Calculated properties

vdW-DF run on NiTa2O6 (nickel tantalate) in No. 12 (remark: doubtful) finished: hole conductivity effective mass (directional harmonic mean) = 1.669 m_e